When tetragonal K₂NaPO₄ (space group I-4, #82) is calculated with r²SCAN, the energy above hull (E_hull) is 31 meV/atom, the cohesive energy is 4.55 eV per atom and the crystal density is 2.64 g/cm3.
When monoclinic RuAsSe (space group P2₁/c, #14) is calculated with r²SCAN, the bulk elastic modulus is 149 GPa.
We ran r²SCAN on iridium-193 Mössbauer spectra of monoclinic Ca₄Ir₂Zn₃ (space group C2/m, #12) and found that its δ_IS (Ir, rel. to Ir metal) is 0.99 mm/s.
When tetragonal SrCoRhAs₂ (space group I-4m2, #119) is calculated with r²SCAN, the magnitude of the Co quadrupole coupling constant is 10.0 MHz, the highest Co NQR frequency is 2.15 MHz, the EFG tensor eigenvalue V_zz for Rh is 1.49 ×10²¹ V/m², the η_Q(Rh) is 0.08, the EFG tensor eigenvalue V_zz for As is 2.76 ×10²¹ V/m² and the η_Q(As) is 0.12.